## 4L MoS₂ (AbA/BcB/CaC/AbA), site order bottom to top, uppercase = anion, E_ext = D/ε0 along +z (up), fixed ions
r2SCAN+rVV10 results
remark: not checked against measurements
clamped-ion out-of-plane polarizability per unit area over ε_0 (derivative of the potential step with respect to the field): 20.56 Å